Cu (Fm-3m), in uniaxial strain normal to (111), lateral lattice held; RPBE; true tensile stress (at 1.2% tensile strain): 2.46 GPa; true tensile stress (at 3% tensile strain): 5.77 GPa; true tensile stress (at 6% tensile strain): 10.3 GPa; true tensile stress (at 9% tensile strain): 13.6 GPa; true tensile stress (at 12% tensile strain): 16.1 GPa; true tensile stress (at 15% tensile strain): 17.6 GPa
interstitial Ni inside the layer in free-standing monolayer 1T-SnS2; HSE06 (remark: the same atoms are lower as another defect; a charge between them is left out, and may be lower; such values missed their lab check); transition level above valence band (+2/0): 0.92 eV; transition level below conduction band (+2/0): 1.60 eV; transition level relative to the vacuum level (+2/0): -6.52 eV